Crystal, Case, Functional, Remark, Bader charge of the reacting Co atom at the transition state [e], Bader charge of the reacting W atom at the transition state [e], Bader charge of the reacting C atom at the transition state [e]
bare Co(0001), "reaction W(CO)5* → W(CO)4* + CO* (further dissociation; following W(CO)6 → W(CO)5* + CO*; the grafted W is bonded to three Co of the surface), 0.84 nm² cell", r2SCAN+rVV10, the saddle may be that of another motion, -0.02, 1.40, 0.64